CsAlGe2Te6 (P1) was studied in DFT (PBE), where its volumetric mass density equals 4.65 g/cc, its decomposition energy ΔEd (compound minus competing phases) equals -1 meV per atom and its cohesive energy (E_coh) equals 2.98 eV/atom.
tetragonal CdAs2 (#98) was studied in r²SCAN+D4, where its volumetric mass density equals 5.81 g/cc and its decomposition energy ΔEd (compound minus competing phases) equals -26 meV per atom. Experiment gives CdAs2 (I4122) a density of 5.88 g/cm³ (tetragonal).
tetragonal ThYP2 (#141) was studied in DFT (PBEsol), where its volumetric mass density equals 6.81 g/cc and its DOS at the Fermi level equals 0.37 per eV per atom.
Within r2SCAN meta-GGA, YbAg (Pm-3m) is found to have a volumetric mass density of 9.86 g/cc, a decomposition energy ΔEd (compound minus competing phases) of -34 meV per atom, a cohesive energy (E_coh) of 2.79 eV/atom and a DOS at the Fermi level of 1.02 per eV per atom. In the lab, it shows a density of 9.36 g/cm³ (high-temperature form, CsCl type, X-ray density, X-ray diffraction).
rhombohedral Li4O2F3 (#166) was studied in r2SCAN meta-GGA, where its volumetric mass density equals 2.60 g/cc, its decomposition energy ΔEd (compound minus competing phases) equals 25 meV per atom, its cohesive energy (E_coh) equals 4.04 eV/atom and its DOS at the Fermi level equals 0.08 per eV per atom.
cubic GaNiSb (#216) was studied in r2SCAN meta-GGA, where its volumetric mass density equals 7.85 g/cc, its decomposition energy ΔEd (compound minus competing phases) equals 80 meV per atom, its cohesive energy (E_coh) equals 3.57 eV/atom and its DOS at the Fermi level equals 0.34 per eV per atom.
BaSn3 (Pm-3m) was studied in r2SCAN meta-GGA, where its volumetric mass density equals 6.68 g/cc, its cohesive energy (E_coh) equals 3.31 eV/atom and its DOS at the Fermi level equals 0.251 per eV per atom.
Within r²SCAN+rVV10, RbBaP (F-43m) is found to have a volumetric mass density of 3.64 g/cc, a decomposition energy ΔEd (compound minus competing phases) of 97 meV per atom and a cohesive energy (E_coh) of 3.00 eV/atom.
monoclinic ordered AsTe0.75S0.25 (#15) was studied in r²SCAN+rVV10, where its volumetric mass density equals 4.96 g/cc, its decomposition energy ΔEd (compound minus competing phases) equals 70 meV per atom and its cohesive energy (E_coh) equals 2.83 eV/atom.
Within r2SCAN meta-GGA, orthorhombic Al2Tc3MoB4 (#63) is found to have a volumetric mass density of 7.78 g/cc, a decomposition energy ΔEd (compound minus competing phases) of -19 meV per atom, a cohesive energy (E_coh) of 6.16 eV/atom and a DOS at the Fermi level of 0.30 per eV per atom.
Within r²SCAN+rVV10, rhombohedral NbInF6 (#148) is found to have a volumetric mass density of 4.34 g/cc and a cohesive energy (E_coh) of 4.88 eV/atom.
orthorhombic CdPtSr (#62) was studied in r2SCAN meta-GGA, where its volumetric mass density equals 9.01 g/cc, its decomposition energy ΔEd (compound minus competing phases) equals -32 meV per atom, its cohesive energy (E_coh) equals 3.60 eV/atom and its DOS at the Fermi level equals 0.34 per eV per atom.
Within r2SCAN meta-GGA, NaPF6 (Fm-3m) is found to have a volumetric mass density of 2.39 g/cc, a decomposition energy ΔEd (compound minus competing phases) of 8 meV per atom and a cohesive energy (E_coh) of 4.17 eV/atom. Measurements on NaPF6 (Fm-3m) find a density of 2.369 g/cm³ (298 K).
monoclinic SnNa2O2 (#14) was studied in r²SCAN+rVV10, where its volumetric mass density equals 4.08 g/cc, its decomposition energy ΔEd (compound minus competing phases) equals 26 meV per atom and its cohesive energy (E_coh) equals 3.90 eV/atom.
tetragonal Hg5Cu7Rb10Te20 (#115) was studied in r2SCAN meta-GGA, where its volumetric mass density equals 5.88 g/cc, its decomposition energy ΔEd (compound minus competing phases) equals 73 meV per atom, its cohesive energy (E_coh) equals 2.49 eV/atom and its DOS at the Fermi level equals 0.17 per eV per atom.
Within r2SCAN meta-GGA, tetragonal Mg6SrP2 (#123) is found to have a volumetric mass density of 2.43 g/cc, a cohesive energy (E_coh) of 2.53 eV/atom and a DOS at the Fermi level of 0.328 per eV per atom.
orthorhombic Mg2Sr2SbAs3 (#44) was studied in r²SCAN+rVV10, where its volumetric mass density equals 4.59 g/cc, its decomposition energy ΔEd (compound minus competing phases) equals 59 meV per atom, its cohesive energy (E_coh) equals 3.44 eV/atom and its DOS at the Fermi level equals 0.05 per eV per atom.
Within r2SCAN meta-GGA, hexagonal Ru3LaSi2 (#191) is found to have a volumetric mass density of 8.27 g/cc, a decomposition energy ΔEd (compound minus competing phases) of 94 meV per atom, a cohesive energy (E_coh) of 6.05 eV/atom and a DOS at the Fermi level of 0.26 per eV per atom.
Within r2SCAN meta-GGA, cubic GaIrReNb (#216) is found to have a volumetric mass density of 14.82 g/cc, a cohesive energy (E_coh) of 6.34 eV/atom and a DOS at the Fermi level of 0.067 per eV per atom.
hexagonal Hf2S (#194) was studied in r2SCAN meta-GGA, where its volumetric mass density equals 11.11 g/cc, its cohesive energy (E_coh) equals 6.40 eV/atom and its DOS at the Fermi level equals 0.37 per eV per atom. In the lab, it shows a density of 11 g/cm³ (x-ray).
hexagonal Ba4O2Br6 (#186) was studied in r²SCAN+rVV10, where its volumetric mass density equals 4.69 g/cc and its cohesive energy (E_coh) equals 4.43 eV/atom.
hexagonal SnHfLi (#194) was studied in r2SCAN meta-GGA, where its volumetric mass density equals 8.89 g/cc, its decomposition energy ΔEd (compound minus competing phases) equals 42 meV per atom, its cohesive energy (E_coh) equals 4.13 eV/atom and its DOS at the Fermi level equals 0.27 per eV per atom.
Within r²SCAN+rVV10, CsW3O9 (P6/mmm) is found to have a volumetric mass density of 7.64 g/cc, a decomposition energy ΔEd (compound minus competing phases) of -19 meV per atom, a cohesive energy (E_coh) of 6.40 eV/atom and a DOS at the Fermi level of 0.11 per eV per atom.
Within r²SCAN+rVV10, monoclinic BeNaF3 (#14) is found to have a volumetric mass density of 2.56 g/cc, a decomposition energy ΔEd (compound minus competing phases) of 26 meV per atom and a cohesive energy (E_coh) of 4.87 eV/atom.